First-principles data

Ac4Pd5Bi (space group Immm) was studied in r2SCAN, where its width of the energy window containing the central 80% of the filled palladium d-orbital weight equals 1.92 eV.